| Formula | Space group | Method | Shear modulus of elasticity [GPa] | Young's modulus of elasticity [GPa] |
|---|---|---|---|---|
| orthorhombic Al2RuTc2B2 | Cmmm, No. 65 | DFT-r2SCAN | 143 | 360 |
| monoclinic ScCuAs2O7 | C2, No. 5 | DFT-r2SCAN | 38 | 103 |
| Y2MgTe4 | Fd-3m | r2SCAN+rVV10 | 15 | 39 |
| tetragonal Zr5Te4 | I4/m, No. 87 | DFT-r2SCAN | 35 | 90 |
| BaMg2Si2O7 | C2/c | DFT-r2SCAN | 43 | 106 |
| monoclinic CaSr2SbO6 | P21/c, No. 14 | DFT-r2SCAN | 54 | 140 |
| monoclinic Y6CN2 | C2/m, No. 12 | DFT-r2SCAN | 36 | 94 |
| AlV2O6 | P21 | r2SCAN+U | 95 | 243 |
| trigonal HgGd2O4 | P-3m1, No. 164 | DFT-r2SCAN | 18 | 52 |
| tetragonal HgMgSe2 | P-4m2, No. 115 | r2SCAN+rVV10 | 14 | 40 |
| tetragonal TiOF | P4/mmm, No. 123 | DFT (LDA) | 111 | 286 |
| rhombohedral ZnFe3C | R-3m, No. 166 | DFT-r2SCAN | 93 | 233 |
| rhombohedral MnMgN2 | R-3m, No. 166 | DFT-r2SCAN | 173 | 411 |
| rhombohedral Au3Pd4 | R-3m, No. 166 | DFT-PBEsol | 41 | 114 |
| orthorhombic CrScO3 | Pnma, No. 62 | r2SCAN+U | 107 | 275 |
| monoclinic Ti2Sc2O7 | C2/m, No. 12 | DFT-r2SCAN | 52 | 139 |
| YCu4In | F-43m | DFT-r2SCAN | 57 | 147 |
| monoclinic Cu12Gd4Ba8O27 | C2/m, No. 12 | r2SCAN+U | 55 | 142 |
| SrMg(CO3)2 | R-3 | DFT-r2SCAN | 38 | 100 |
| Heusler Cu2HfAl | Fm-3m | DFT-r2SCAN | 59 | 155 |
| triclinic MnK4O4 | P-1, No. 2 | DFT-r2SCAN | 15 | 41 |
| hexagonal Sc4SbS3 | P63/mmc, No. 194 | r2SCAN+rVV10 | 59 | 147 |
| ZrTiPd | Amm2 | DFT-r2SCAN | 46 | 123 |
| cubic Mo3Nb | Fm-3m, No. 225 | DFT-r2SCAN | 107 | 280 |